DFT results

Calculations on Pd₃Sn₄ [C2/m, No. 12] with PBEsol yield a density of states N(E) averaged over approximately E_F ± 0.4 eV of 0.362 states/eV per atom.

With PBEsol, we obtain for iron-site cobalt (CoFe) in Y₂Mn₃FeSi₄ [P-4m2, No. 115] (1 in 4) a density of states N(E) averaged over approximately E_F ± 0.4 eV of 0.620 states/eV per atom, a spin polarization around the Fermi energy of -19.10 % and a highest spin magnetic moment among all atomic sites of 1.993 μ_B.

Calculations on BaV₃O₈ [R-3, No. 148] with AM05 yield a density of states N(E) averaged over approximately E_F ± 0.4 eV of 0.343 states/eV per atom, a spin polarization around the Fermi energy of 87.89 % and a highest spin magnetic moment among all atomic sites of 0.820 μ_B.

With r2SCAN, we obtain for BaMo₃Se₃ [P6₃/m, No. 176] a density of states N(E) averaged over approximately E_F ± 0.4 eV of 0.408 states/eV per atom.

Calculations on gallium-site indium (InGa) in Ti₆Ga₂P [P-62m, No. 189] (1 in 6) with HSE06 yield a density of states N(E) averaged over approximately E_F ± 0.4 eV of 0.610 states/eV per atom.

Calculations on neutral interstitial ruthenium (Ruᵢ) in RuNiAl₁₂ [Amm2, No. 38] (28-atom cell) with LDA yield a density of states N(E) averaged over approximately E_F ± 0.4 eV of 0.388 states/eV per atom.

With HSE06, we obtain for a neutral Cu interstitial in Sr2Cu3Se2O2 [I4/mmm] (36-atom cell) (remark: doubtful: a missing or small moment may come from starting with too little spin, or none) a density of states N(E) averaged over approximately E_F ± 0.4 eV of 0.053 states/eV per atom.

With PBEsol, we obtain for RhRu₆ [C2/m, No. 12] a density of states N(E) averaged over approximately E_F ± 0.4 eV of 1.046 states/eV per atom.

With r2SCAN+D3(BJ), we obtain for tin-site indium (InSn) (next to 6 S) in ZrSnS₂Te₂ [P3m1, No. 156] (1 in 8) a density of states N(E) averaged over approximately E_F ± 0.4 eV of 0.268 states/eV per atom.

Calculations on a neutral missing tellurium atom (VTe) (site 1 of 2) in Hf₃SSe₃Te₂ [P3m1, No. 156] (36-atom cell) with rVV10 yield a density of states N(E) averaged over approximately E_F ± 0.4 eV of 0.315 states/eV per atom.

Calculations on PdWP2 [P63/mmc] with PBEsol yield a density of states N(E) averaged over approximately E_F ± 0.4 eV of 0.290 states/eV per atom.

Calculations on Hf4GeC2Bi [P-6m2] with r2SCAN+D3(BJ)-ATM+SOC yield a density of states N(E) averaged over approximately E_F ± 0.4 eV of 0.407 states/eV per atom.

Calculations on Y3ZnN [Pnma] with PBEsol (remark: doubtful: the average over energy may be far from the value at the Fermi level itself, and can even change the other way) yield a density of states N(E) averaged over approximately E_F ± 0.4 eV of 0.416 states/eV per atom.

With PBEsol, we obtain for niobium-site tantalum (TaNb) in NbCo₄Al [F-43m, No. 216] (1 in 4) a density of states N(E) averaged over approximately E_F ± 0.4 eV of 1.232 states/eV per atom, a spin polarization around the Fermi energy of -13.59 % and a highest spin magnetic moment among all atomic sites of 0.303 μ_B.

With HSE06, we obtain for a neutral Pd vacancy in HfPdSn [P63mc] (36-atom cell) a density of states N(E) averaged over approximately E_F ± 0.4 eV of 0.180 states/eV per atom.

Calculations on tantalum-site scandium (ScTa) (site 1 of 2) in Ta₂TiSiC₄ [P3m1, No. 156] (1 in 8) with MS1 yield a density of states N(E) averaged over approximately E_F ± 0.4 eV of 0.256 states/eV per atom.

Calculations on Ti₅Si₃ [P6₃/mcm, No. 193] with r2SCAN+SOC yield a density of states N(E) averaged over approximately E_F ± 0.4 eV of 0.637 states/eV per atom.

With PBEsol, we obtain for tin-site silicon (SiSn) in Cu3Au-type Pt₃Sn (1 in 8) a density of states N(E) averaged over approximately E_F ± 0.4 eV of 0.352 states/eV per atom.

With PBEsol, we obtain for AuCu3-type YTl3 [Pm-3m] a density of states N(E) averaged over approximately E_F ± 0.4 eV of 0.456 states/eV per atom.

With PBEsol, we obtain for a neutral missing tantalum atom (VTa) in TaW₄MoN₆ [P3m1, No. 156] (48-atom cell) a density of states N(E) averaged over approximately E_F ± 0.4 eV of 0.591 states/eV per atom.

Calculations on W₄Mo₄CoNi [P1, No. 1] with BEEF-vdW yield a density of states N(E) averaged over approximately E_F ± 0.4 eV of 0.987 states/eV per atom, a spin polarization around the Fermi energy of -3.00 % and a highest spin magnetic moment among all atomic sites of 1.398 μ_B.

With r2SCAN, we obtain for Ge substituting for Si in Co2AlSi2 [P-3m1] (1 in 18) a density of states N(E) averaged over approximately E_F ± 0.4 eV of 0.325 states/eV per atom.

Calculations on WPt₆Ag [P4/mmm, No. 123] with HSE12s yield a density of states N(E) averaged over approximately E_F ± 0.4 eV of 0.484 states/eV per atom.

With HSE06, we obtain for a neutral Al vacancy (next to 4 Al, 4 Pt and 4 Ti) in Ti2PtAl3 [Cmmm] (36-atom cell) a density of states N(E) averaged over approximately E_F ± 0.4 eV of 0.414 states/eV per atom.

With GAM, we obtain for Ti₂In₅ [P4/mbm, No. 127] a density of states N(E) averaged over approximately E_F ± 0.4 eV of 0.670 states/eV per atom.

With HSE06, we obtain for ZrRh₂Cu [Fm-3m, No. 225] a density of states N(E) averaged over approximately E_F ± 0.4 eV of 0.449 states/eV per atom.

Calculations on P substituting for B in AlB2-type CrB2 [P6/mmm] (6.25% P) with PBEsol yield a density of states N(E) averaged over approximately E_F ± 0.4 eV of 0.736 states/eV per atom, a spin polarization around the Fermi energy of 42.27 %, a total spin moment m_s of the cell of 9.403 μ_B and a highest spin magnetic moment among all atomic sites of 1.214 μ_B.

Calculations on SrGaBi [Pnma] with r2SCAN yield a density of states N(E) averaged over approximately E_F ± 0.4 eV of 0.172 states/eV per atom.

With rev-vdW-DF2, we obtain for NbVW [Imma, No. 74] a density of states N(E) averaged over approximately E_F ± 0.4 eV of 0.600 states/eV per atom.

With r2SCAN, we obtain for zirconium-site cadmium (CdZr) in β-ZrSi (12.5% Cd) a density of states N(E) averaged over approximately E_F ± 0.4 eV of 0.376 states/eV per atom.

Calculations on barium-site rubidium (RbBa) (12-fold site) in Ba₂CaAu [R3m, No. 160] (25% Rb) with PBEsol yield a density of states N(E) averaged over approximately E_F ± 0.4 eV of 0.934 states/eV per atom.

Calculations on Fe4GaAl3 [Pmmm] with r2SCAN (remark: doubtful) yield a density of states N(E) averaged over approximately E_F ± 0.4 eV of 0.771 states/eV per atom, a spin polarization around the Fermi energy of -29.82 % and a highest spin magnetic moment among all atomic sites of 1.690 μ_B.